Computed values

* HfZrO4 (space group Cmmm), Ag on Zr's site: HSE06 hybrid DFT distance from the Ag atom to its nearest neighbour, O (charge +1) 2.01 Å, displacement of the Ag atom from the lattice site (charge +1) 0.00 Å, distance from the Ag atom to its nearest neighbour, O (charge 0) 2.04 Å, displacement of the Ag atom from the lattice site (charge 0) 0.00 Å, distance from the Ag atom to its nearest neighbour, O (charge -2) 2.13 Å, displacement of the Ag atom from the lattice site (charge -2) 0.00 Å
* LiNbO3-type LiTaO3, Ag substitutional on Ta: r2SCAN meta-GGA distance from the Ag atom to its nearest neighbour, O (charge -2) 2.10 Å, displacement of the Ag atom from the lattice site (charge -2) 0.04 Å, distance from the Ag atom to its nearest neighbour, O (charge -3) 2.10 Å, displacement of the Ag atom from the lattice site (charge -3) 0.01 Å, distance from the Ag atom to its nearest neighbour, O (charge -4) 2.19 Å, displacement of the Ag atom from the lattice site (charge -4) 0.19 Å